1. Li3N (P6/mmm), (10-10) surface, 9.4 Å film: PET-OMat-S (machine-learned potential) E_surf 0.50 J m-2
2. molybdenum mononitride (MoN) (#194), (11-20) slab, 7.0 Å film: PET-OMat-S (machine-learned potential) E_surf 2.08 J m-2
3. InGa2As3 (Cmc21), (110) surface, 8.0 Å film: GGA-PBE (remark: doubtful: it includes the strain energy of another functional's geometry) E_surf 0.42 J m-2
4. Nb3B2 (P4/mbm), (100) surface, 9.3 Å film: MACE-MPA-0 (machine-learned potential) E_surf 2.65 J m-2
5. zinc-blende gallium bismuthide(1 1 0) slab, 4.5 Å film: r²SCAN+rVV10 (remark: doubtful: it includes the strain energy of another functional's geometry) E_surf 0.44 J m-2
6. WSiC2 (R3m), (11-20) surface, 9.3 Å film: PET-OMAD-S (machine-learned potential) E_surf 2.25 J m-2
7. alpha′-Ag3In(1 1 1) slab (#221), 9.8 Å film: PBE+D3(BJ) (remark: doubtful: it includes the strain energy of another functional's geometry) E_surf 1.10 J m-2
8. MgLuLi2(1 1 0) slab (#225), 10.0 Å film: WC (remark: doubtful: it includes the strain energy of another functional's geometry) E_surf 0.84 J m-2